Simulation summary

[PBEsol] TlAlPo₂ in I4/mcm, (101) slab, 8.1 Å slab: CBM depth below vacuum = 3.64 eV
[PBEsol] MnAu₅Al in P4/mmm: volume = 17.1 Å3/atom
[HSE06] BeAg₂GeSe₄ in I4̄, Cl(Se), site fraction 1/16: substitution energy E_sub = 0.14 eV
[r²SCAN+SOC] CaYAgS₃ in P2₁/m, (001) slab, 8.8 Å slab (remark: doubtful: it includes the strain energy of another functional's geometry): specific surface energy = 0.47 J m⁻²
[OFR2] ZrMoWO₈ in Cm (remark: doubtful: it relaxed to a cell whose proportions differ from the given one's by over 8%): volume = 14.7 Å3/atom
[r2SCAN] rock-salt CaO, Pd(Ca), site fraction 1/16: unit cell dimension a = 4.774 Å, average distance from the impurity site to the 6 nearest atoms = 2.389 Å, volumetric strain based on volume per atom = -1.268 %
[HISS] ScAgP₂Se₆ in P3̄1c, atomically thin sheet, 2 monolayers: calculated Eg^dir = 3.074 eV
[PBEsol] Ti₃MoCu₂ in P4/mmm: single-crystal elastic constant C33 = 181.4 GPa, single-crystal elastic constant C44 = 52.01 GPa, Poisson's ratio (Voigt–Reuss–Hill average) = 0.360, vL (polycrystal) = 5.532 km/s, isotropic aggregate VS = 2.587 km/s, ΘD (elastic) = 355.9 K
[PET-MAD-S 1.6 (machine-learned potential)] Sn2AsTe in R3m, P substituting for As, 1 in 7: substitution energy E_sub = 0.16 eV
[r²SCAN+D3(BJ)-ATM] HfZr₂ in P6/mmm, (101̄0) slab, 12.9 Å slab: DOS near EF (about ±0.2 eV) = 0.914 states/eV per atom
[r2SCAN] MnPt₂Se₆ in C2/m, atomically thin sheet, thickness 1 layer: net magnetization = 0.33 μ_B/atom
[HSE06] Ca2MgRh3, (10-10) film, about 10 Å thick (on the ordered crystal's own axes), with Ba for the outermost Ca: calculated bandgap = 0.00 eV
[SCAN] Ti₂W₃N₅ in P6̄m2: DOS near EF (about ±0.4 eV) = 0.280 states/eV per atom
[MACE-MPA-0 (machine-learned potential)] Sc₂GaSn₃ in I4₁/amd, (001) slab, 15.1 Å slab: specific surface energy = 0.86 J m⁻²
[PET-OMat-S (machine-learned potential)] YScCu2 in P4/mmm: E_form = -0.26 eV per atom
[GW (G₀W₀@r²SCAN)] CaBi₂O₄ in C2/m: calculated bandgap = 2.94 eV
[PBEsol] LaYNiCu in F4̄3m: E_form = -0.19 eV per atom
[HSE06] CsAu₂P in Cmcm, (010) slab, 14.4 Å slab: IP = 3.47 eV
[HLE16] SrCuBiS₃ in P2₁/m (remark: doubtful): electron effective mass m* = 0.64 m₀
[MACE-MPA-0 (machine-learned potential)] La₃Ti₄O₁₂ in Amm2, neutral Hᵢ, 38 atoms per supercell, pure elements as reference: formation energy = 0.49 eV
[r2SCAN] TiRu4Si3 in Pmmm: bulk modulus B0 = 268 GPa
[HSE06+D3(BJ)] MnV2S6 in C2/m, sheet, 1 layer (remark: doubtful: this k-mesh is coarse for a metal): E_vac − EF = 5.83 eV
[HSE06] CsYMnBr₆ in P312, (112̄0) slab, 7.0 Å slab: calculated bandgap = 4.81 eV
[LC-ωPBE] ZrTiGe4O12 in C2, neutral Ge vacancy (site 1 of 2), 36-atom cell: calculated widest band gap in the vicinity of the Fermi level = 6.601 eV, calculated electronic gap between occupied and empty levels = 6.601 eV, M_tot per cell = 2 μ_B, maximum site-projected spin moment = 0.604 μ_B